Formula, Space group, Case, Theory, Remark, Result
"In-Ga-Zn oxide (amorphous, 1:3:2 metal atomic ratio)", -, "O atom (bonded to 2 In, 1 Ga and 1 Zn; 3.80 Å from the defect) at an O vacancy (charge 0; the missing O was bonded to 1 In, 1 Ga and 1 Zn; nearest metals Zn at 1.5 Å, Ga at 1.6 Å, In at 2.5 Å, Ga at 3.1 Å and Ga at 3.1 Å)", LAK on r2SCAN geometries, "such values missed their lab check; a learned potential made the glass; the sign means little, as η is near 1", nuclear quadrupole coupling constant C_Q of ¹⁷O -2.75 MHz
wurtzite AlN, "P6₃mc, no. 186", "Ta incorporated on the Al sublattice (Ta_Al), net charge +2 e", DFT (PBEsol), -, on-site force constant of Ta along the softest direction 34.3 eV/Å²; on-site force constant of Ta along the intermediate principal axis 42.9 eV/Å²; on-site force constant of Ta along the stiffest direction 42.9 eV/Å²
bare TiN(100), -, "F atom (bonded to Ti of the surface; one of 3 alike) of reacted ClF3 (split into Cl (on Ti) and 3 × F (on Ti)), coverage 0.86 per nm²", RPBE ΔSCF on r2SCAN+rVV10 geometries, not checked against measurements; other products may be lower, "F 1s binding energy shift relative to the average over inequivalent F atoms bonded to Cl in gas-phase ClF₃, with the adsorbate-free surface's work function added -6.50 eV"
gas-phase dissociative ionization e⁻ + Hf(MeCp)Me → HfMe + MeCp⁺ + 2 e⁻, -, -, r2SCAN-D4//ωB97X-D3(BJ), not checked against measurements; a ground state's spin is unsure, thermochemical threshold Eth(0 K) 12.13 eV
"H-covered diamond(100) at 15.8 H atoms/nm², starting from the clean (2×1) symmetric-dimer surface", -, "removal of one surface atom as CH4(g), 1.01 nm² slab cell", rev-vdW-DF2//r2SCAN+rVV10, not checked against measurements; an upper bound; r2SCAN+rVV10's magnetism here may be an artefact, "minimum removal energy over the sites sampled, any ligands coming from the surface 8.61 eV"
SiH3(NiPr2) adsorbed on bare α-Al2O3(0001), -, "coverage 0.73 per nm², intact", r2SCAN+rVV10, "at best metastable, as a reacted form is lower in r2SCAN+rVV10", "Bader charge on the adsorbate (net, positive for electron loss) 0.00 e; adsorption-induced change in vacuum level, ΔE_vac -0.57 eV"
tetragonal (P42/nmc) Hf₀.₅Zr₀.₅O₂:Mg with Mg at a cation-site fraction of 3.12% and compensating V_O at an O-site fraction of 1.56%, -, "in-plane lattice fixed to the polar phase's (001) plane at +1% biaxial strain, most stable orientation of this phase, one Zr₁₆Hf₁₅MgO₆₃ special quasirandom structure", r2SCAN+rVV10, "not checked against measurements; the tetragonal cell is distorted, and is tetragonal only on average", shortest pseudocubic lattice parameter 5.049 Å; intermediate edge length of the pseudocubic cell 5.088 Å; pseudocubic long-axis length 5.294 Å
reaction Ir(C2H4)2(acac)(g) + 3/2 N2H4(g) → Ir(s) + 2 C2H4(g) + 3 HCN(g) + 2 CO(g) + 5 H2(g), -, acac: acetylacetonate, RPBE//rev-vdW-DF2, "this method missed its lab check, putting depositions too far uphill", ΔE_rxn (electronic) 5.20 eV; reaction Gibbs energy at 200 °C with all gaseous species at partial pressures of 1 bar -2.84 eV; reaction Gibbs energy at 300 °C with all gaseous species at partial pressures of 1 bar -4.20 eV; reaction Gibbs energy at 400 °C with all gaseous species at partial pressures of 1 bar -5.56 eV